Simulation summary

r2SCAN meta-GGA predicts that AgAl8 in P-3m1, No. 164 has a ΔHf of 0.0 eV per atom. In experiments on AgSbTe2 (Fm-3m), the formation enthalpy is -44.5 kJ/mol (298 K, EMF). r²SCAN+rVV10 predicts that AgSbTe2 in P4/mmm has a ΔHf of 0.0 eV per atom.